Ca6Ga2As2Se5 [R3m] was studied in r2SCAN+rVV10, where its mass per unit volume equals 4.12 g/cc, its decomposition energy ΔEd (compound minus competing phases) equals 65 meV/atom and its crystal binding energy relative to isolated atoms equals 4.35 eV per atom.
C2 Nb1 Th1 [Pnma, #62] was studied in DFT-r2SCAN, where its mass per unit volume equals 9.60 g/cc, its decomposition energy ΔEd (compound minus competing phases) equals -4 meV/atom, its crystal binding energy relative to isolated atoms equals 7.44 eV per atom and its total DOS at the Fermi energy equals 0.32 per eV per atom.